Sc2Mg2Rh (space group I4/mmm); r2SCAN meta-GGA; electric field gradient Vzz at Sc: 0.31 ×10²¹ V/m²; asymmetry parameter of the electric field gradient at Sc: 0.00; Sc quadrupolar coupling constant CQ (absolute value): 1.66 MHz; highest-frequency Sc NQR line: 0.356 MHz; electric field gradient Vzz at Mg: 0.17 ×10²¹ V/m²; asymmetry parameter of the electric field gradient at Mg: 0.00
Yb2ZnOsO6 (space group C2/m); r2SCAN meta-GGA; closest Os–O contact distance: 1.97 Å; closest Zn–O contact distance: 2.03 Å; closest Yb–O contact distance: 2.24 Å
monoclinic UTl2LiCl6 (space group P2_1/c, no. 14); r²SCAN+U; energy above the convex hull: 39 meV per atom; crystallographic density Dx: 5.07 g/cc
hexagonal potassium nonachlorodimolybdate(III) (space group P6_3/m, no. 176); r²SCAN+U+rVV10; average molybdenum spin moment with its induced spin polarisation included: 3 Bohr magnetons
tetragonal AuLi2PS4 (space group I-4, no. 82); r²SCAN shifted to the HSE06 gap; refractive index extrapolated to infinite wavelength: 2.34; high-frequency dielectric constant ε∞: 5.45; refractive index at a wavelength of 589 nm: 2.46; static electronic birefringence: 0.094; 589 nm birefringence: 0.130; Abbe value: 13
VMn2Co (space group P4/mmm); r2SCAN meta-GGA; average volume per atom: 12.5 Å3/atom
BeAl2O4 (space group Pnma); GW (G₀W₀@r²SCAN); calculated band gap: 9.98 eV; vs experimental value: band gap 9.0 eV (chrysoberyl, single crystal)
La2IrS (space group R-3m); r²SCAN+rVV10; calculated Eg (with SOC): 0.00 eV
hexagonal Ga2Eu (space group P6/mmm, no. 191); r²SCAN+U; average europium spin moment with its induced spin polarisation included: 7.18 Bohr magnetons
monoclinic Ga2La5Ge5 (space group C2/m, no. 12); r2SCAN meta-GGA; lanthanum 5d density of states at the Fermi energy per eV per lanthanum atom: 0.61; lanthanum 4f density of states at the Fermi energy per eV per lanthanum atom: 0.075; gallium 4s density of states at the Fermi energy per eV per gallium atom: 0.044; gallium 4p density of states at the Fermi energy per eV per gallium atom: 0.23; germanium 4s density of states at the Fermi energy per eV per germanium atom: 0.034; germanium 4p density of states at the Fermi energy per eV per germanium atom: 0.23
cubic GdKCs2Cl6 (space group Fm-3m, no. 225); r²SCAN+SOC; net spin magnetization: 0.24 T
YAlSe3 (space group Pm); r²SCAN+rVV10; valence-band separation Ev1 − Ev2: 0.00 eV
tetragonal Ga2ZnRuBa (space group P4/mmm, no. 123); r2SCAN meta-GGA; electron occupation of the 4s subshell per gallium atom: 1.4; EF-referenced center of mass of the occupied Ga 4s partial DOS: -6.25 eV; electron occupation of the 4p subshell per gallium atom: 2.3; EF-referenced center of mass of the occupied Ga 4p partial DOS: -2.54 eV
Mg2Ir2Ga (space group P4/mbm); r2SCAN meta-GGA; 400–700 nm absorption cross section per volume of a sphere in water in the small-particle limit: 17 μm²/μm³; 700–1350 nm absorption cross section per volume of a sphere in water in the small-particle limit: 4.3 μm²/μm³
trigonal rubidium hexafluoroplatinate(IV) (space group P-3m1, no. 164); r²SCAN+SOC; SO split-off energy: 0.68 eV; energy separation of the spin-split valence bands: 0.00 meV; valence-band spin-splitting strength αv: 0.00 eV Å; conduction-electron spin splitting: 0.00 meV; conduction-band spin-splitting coefficient α: 0.00 eV Å
W2Ga5 (space group P4/mbm); r2SCAN meta-GGA; tungsten 5d density of states at the Fermi energy per eV per tungsten atom: 0.90; gallium 4s density of states at the Fermi energy per eV per gallium atom: 0.022; gallium 4p density of states at the Fermi energy per eV per gallium atom: 0.14